Computed values

freestanding Hf0.5Zr0.5O2 membrane with (001) faces and 6 cation layers, derived from the monoclinic P21/c polymorph, Hf and Zr in alternate planes, 2×1 cell, bare, doped with 1 N for O and 1 F for O per 53 Å² cell, dopants in the second cation layer at the face with the lower vacuum level before doping by one-shot HSE06 on r2SCAN+rVV10 orbitals and geometries (remark: not checked against measurements; the k-mesh can miss a band edge) -> surface ionization energy, face with the higher undoped-film vacuum level 8.62 eV, ionization potential, face with the lower vacuum level before doping 7.75 eV, EA, face with the higher undoped vacuum level 3.66 eV, electron affinity at the face with the lower vacuum level before doping 2.79 eV, calculated energy band gap (counting any surface states) 5.0 eV
reduced-density amorphous InGaZnO4 (ρ = 4.75 g cm⁻³), H atom (neighbours Ga at 1.62 Å (which has 3 O), Zn at 1.90 Å (3 O); nearest O at 2.66 and 2.79 Å) at an O vacancy holding two H (charge 0; as two H on metals; the missing O was bonded to 1 In and 3 Zn; nearest metals Zn at 1.8 Å, In at 1.9 Å, Zn at 2.0 Å, Zn at 3.2 Å and Zn at 3.2 Å) by HSE06 on r2SCAN geometries (remark: such values missed their lab check, which had only other elements; a learned potential made the glass; includes a lasting rearrangement of the glass) -> ²H NMR quadrupolar coupling parameter C_Q 0.080 MHz, electric-field-gradient (EFG) asymmetry η 0.05
cubic BAs [F-43m], H_{i} defect, net spin moment: 1 μB for charge 0, 0 μB for charge -1, metastable defect configuration for charge -1 by HSE06 + one-dimensional multiphonon theory (remark: such values missed their lab check badly, and real capture can be far faster) -> direct multiphonon electron capture cross-section at room temperature, charge state 0 1.5e-15 cm², direct multiphonon electron capture cross-section at 150 K, charge state 0 7.8e-16 cm², direct multiphonon electron capture cross-section at 450 K, charge state 0 2.2e-15 cm², electron trapping coefficient at room temperature via direct multiphonon emission, trap charge state 0 prior to capture 3e-08 cm³/s, activation energy of the electron capture cross-section near 300 K, charge state 0 0.03 eV
N-doped Si3Ge (P-4m2, 1.04% of Si sites substituted, 3.8×10²⁰ cm⁻³), ordered alloy, periodic neutral dopants, site beside 4 Si, r2SCAN lattice of the undoped material, site symmetry m, SOC not included by r²SCAN (remark: not checked against measurements; another form is close in energy, and other methods may prefer it) -> N character at the bottom of the conduction band 0.0 %, CB edge exchange splitting (minority spin minus majority spin) 0.006 eV
ZrSiO4 [I4_1/amd], vanadium atom occupying a zirconium lattice site by HSE06 -> distance between V and its nearest neighbor O in the -2 charge state 2.14 Å, V dopant offset from the lattice site at q = -2 0.32 Å
ZnO(0001) (wurtzite, hydroxylated, 5.6 bridging OH/nm²), surface Zn atom (bonded to 4 O; 1.3 Å below the adsorbate-free surface's top heavy atom; one of 2 alike) beside the adsorbed product of the step OH* + H2S → SH* + H2O, surface concentration Γ = 0.92 nm⁻² by r2SCAN ΔSCF on r2SCAN+rVV10 geometries (remark: its lab check passed, but had no case like this; the slab has an unscreened polarization field; the slab's own field lowers the top's lines by roughly 0.2 eV against the substrate's; its calibration, in a metal, may not carry over; the product may have lower forms) -> Zn 2p3/2 BE (vs. E_vac of the adsorbate-free surface, one-point calibration to experiment) 1024.70 eV
SiH3N(CH3)2/NbSi2(10-12) (Si termination, N(CH3)2 precoverage 3.9 nm⁻²), lateral cell area: 1.53 nm² by rev-vdW-DF2 (remark: this method missed its lab check on clean surfaces; an adsorbed state may be short-lived) -> adsorption energy, with more negative values meaning stronger binding -0.38 eV
reaction SiCl* → Cl* + Si* on Ru/Si-terminated CsCl-type RuSi(110) precovered with 14.4 Si per nm², lateral cell area: 0.97 nm² by optB88-vdW//rev-vdW-DF2 (remark: the same calculation in rev-vdW-DF2 missed its lab check on clean surfaces' barriers; the surface itself rearranges; an adsorbed state may be short-lived; the barrier may be too high, as the path starts above the reactants' lowest state; the saddle has no imaginary mode on a rigid slab) -> intrinsic activation energy of the surface step, from the adsorbed reactant 1.23 eV, reverse activation energy relative to the separately adsorbed products 1.27 eV
reaction CoCl2* + Al* → AlCl* + CoCl* on Al/Co-terminated CoAl(110) precovered with 14.3 Al per nm², lateral cell area: 0.91 nm² by harmonic transition-state theory on rev-vdW-DF2 (remark: this method missed its lab check on clean surfaces' barriers; an adsorbed state may be short-lived; it may split as it lands; the barrier may be too low, as DFT didn't follow the whole path; DFT didn't follow the whole path; may be too fast, as any rise to the separated fragments isn't counted) -> log10 of the site-normalized forward rate constant in s⁻¹ at unit coverages, 200 °C 12.2, log10 of the site-normalized forward rate constant in s⁻¹ at unit coverages, 300 °C 12.4, log10 of the site-normalized forward rate constant in s⁻¹ at unit coverages, 400 °C 12.4
amorphous InGaO_x (In/Ga = 1/5), Ga atom (bonded to 5 O; to 4 O without the defect; 3.81 Å from the defect) at an O vacancy with one H 2.9 Å away (charge -1; as H on metal; the missing O was bonded to 4 Ga; the metals nearest to the vacant site are Ga at 1.4 Å, Ga at 1.5 Å, Ga at 2.4 Å, Ga at 3.5 Å and Ga at 3.8 Å) by LAK on r2SCAN geometries (remark: such values missed their lab check; a learned potential made the glass; metals trap two of the electrons, and in HSE06 such forms are almost never as stable as charge +1) -> ⁷¹Ga C_Q 18.5 MHz
reaction Al(C2H5)3* → Al(C2H5)2* + C2H5* on the Al/Ni termination of NiAl(110) precovered by PF3 at 2.1 per nm², lateral cell area: 0.94 nm² by harmonic transition-state theory on optB88-vdW//rev-vdW-DF2 (remark: the same calculation in rev-vdW-DF2 missed its lab check on clean surfaces' barriers; may be too fast, as any rise to the separated fragments isn't counted) -> log₁₀ of the forward rate constant kf (s⁻¹) at 200 °C 12.3, log₁₀ of the forward rate constant kf (s⁻¹) at 300 °C 12.4, log₁₀ of the forward rate constant kf (s⁻¹) at 400 °C 12.5, log10(sr) at 300 °C, with sr the reactive sticking coefficient without blocking by the layer 0.0
clean monoclinic ZrO2(001), ordered monolayer of the carboxylic acid C11H5F17O2 (R-COOH → RCOO* + H*, R = 1H,1H,2H,2H-perfluorodecyl, H* on a surface anion), molecular coverage 1.86 nm⁻², 1 per periodic cell by rev-vdW-DF2 (remark: this kind of calculation missed its lab check; includes a rearrangement of the surface) -> monolayer thickness d between the uppermost atoms of the uncoated substrate and of the molecules, neglecting H 8.6 Å
rhombohedral BaTiO3, Mg_{i} defect by r²SCAN (remark: a lower state may be missing) -> number of unpaired electrons per defect of charge +2 0.0, number of unpaired electrons per defect of charge +1 1
amorphous InZnO_x (In/Zn = 2/1), O atom (bonded to 3 In and 1 Zn; 3.52 Å from the defect) at an O vacancy (charge 0; the missing O was bonded to 3 In; nearest metals In at 1.6 Å, In at 2.0 Å, In at 2.1 Å, Zn at 3.6 Å and Zn at 3.6 Å) by r²SCAN (remark: such values missed their lab check; a learned potential made the glass) -> oxygen-17 quadrupolar coupling C_Q 3.11 MHz, electric-field-gradient (EFG) asymmetry η 0.34
a-In–Ga–Zn–O with cation ratio In:Ga:Zn = 10:1:1, O atom (neighbours Zn at 1.94 Å (which has 5 O), In at 2.17 Å (6 O), In at 2.18 Å (6 O), In at 2.38 Å (6 O)), quenched sample no. 5, free of defects, convolved with a 1 eV broadening function, energies calibrated on the observed peak of ZnO by r2SCAN with a full core hole (remark: such values missed their lab check; a learned potential made the glass) -> oxygen K-edge photoabsorption onset (defined by σ reaching 0.25 Mb) 531.63 eV, O K-edge XAS intensity-weighted average energy (IWAE, 528–548 eV) 538.10 eV, E_peak (O K-edge XAS, peak 1 of 3) 533.3 eV, absorption peak position E_peak at the O K edge (peak 2 of 3) 535.9 eV, O K-edge XAS peak energy E_peak (3rd of 3) 538.5 eV
Ge–O bond cleavage in GeF3-OSiH3 (a cluster model of SiGe oxide) by HCl in aqueous solution, 3 additional explicit water molecules, 1 M preassociated etchant, associative pathway by PBE0-D3(BJ)/SMD//B3LYP-D4 (remark: this method missed its lab check; the change with temperature is unreliable) -> log10 of the reaction rate per bond in 1/s from the Eyring equation at 80 °C with the preassociated etchant complex at 1 M 7.2